First-principles data

compound, symmetry, theory, heat of formation [eV per atom]
Nb1 Re1 S2 Se2, Cm, rev-vdW-DF2, -0.86
InGaAl2P4, Pmm2, PBEsol, -0.43